Compound, Case, Method, Remark, Result
reaction Ru(dmbd)(CO)3* → Ru(CO)3* + dmbd* on Ru(10-15) precovered with 1.2 dmbd per nm², "1.69 nm² cell, dmbd: 2,3-dimethylbutadiene", harmonic transition-state theory on r2SCAN+rVV10//rev-vdW-DF2, "the same calculation in rev-vdW-DF2 missed its lab check on clean surfaces' barriers; an adsorbed state may be short-lived; may be too fast, as any rise to the separated fragments isn't counted", log10 of the forward rate constant in s⁻¹ (200 °C) 9.1; log10 of the forward rate constant in s⁻¹ (300 °C) 9.7; log10 of the forward rate constant in s⁻¹ (400 °C) 10.1
Hacac* → acac* + H* on the Ir(100) surface, "Hacac: acetylacetone (enol), acac: acetylacetonate", harmonic transition-state theory on RPBE//rev-vdW-DF2, -, "log10 of the forward rate constant in s⁻¹ (200 °C) 6.0; log10 of the forward rate constant in s⁻¹ (300 °C) 7.4; log10 of the forward rate constant in s⁻¹ (400 °C) 8.3; log10 of the backward rate constant in s⁻¹ (300 °C, per site at unit coverages) 4.5; log10 of the reaction probability per collision from the gas (300 °C) -9.6"
CC(CF3)O(ads) → CF3CO(ads) + C(ads) on Rh(100), -, harmonic transition-state theory on r2SCAN+rVV10//rev-vdW-DF2, the same calculation in rev-vdW-DF2 missed its lab check on barriers, "log10 of the forward rate constant in s⁻¹ (200 °C) 5.6; log10 of the forward rate constant in s⁻¹ (300 °C) 6.9; log10 of the forward rate constant in s⁻¹ (400 °C) 7.8; log10 of the backward rate constant in s⁻¹ (300 °C, per site at unit coverages) -5.2"
the reaction HCl* → Cl* + H* on Mo(110) precovered with 8.0 Cl per nm², 1.12 nm² cell, harmonic transition-state theory on RPBE//rev-vdW-DF2, "an adsorbed state may be short-lived; the layer rearranges into a higher form than its reference, and a lower one may exist; the saddle is mainly another motion than the bond's breaking", log10 of the forward rate constant in s⁻¹ (200 °C) 3.2; log10 of the forward rate constant in s⁻¹ (300 °C) 4.6; log10 of the forward rate constant in s⁻¹ (400 °C) 5.7
"loss of one H atom from adsorbed CH2CHCH2 to the Co/Si-terminated CoSi2(110) surface, leaving CH2CHCH* and H*", -, harmonic transition-state theory on optB88-vdW//rev-vdW-DF2, the same calculation in rev-vdW-DF2 missed its lab check on barriers, "log10 of the forward rate constant in s⁻¹ (200 °C) 5.9; log10 of the forward rate constant in s⁻¹ (300 °C) 7.0; log10 of the forward rate constant in s⁻¹ (400 °C) 7.9; log10 of the backward rate constant in s⁻¹ (300 °C, per site at unit coverages) 5.0"
*CH3N(CH)CH2 → *CH3NCH2 + *CH on the Al-terminated (100) facet of NiAl, -, harmonic transition-state theory on rev-vdW-DF2, this method missed its lab check on barriers, "log10 of the forward rate constant in s⁻¹ (200 °C) 2.6; log10 of the forward rate constant in s⁻¹ (300 °C) 4.7; log10 of the forward rate constant in s⁻¹ (400 °C) 6.1; log10 of the backward rate constant in s⁻¹ (300 °C, per site at unit coverages) -1.5"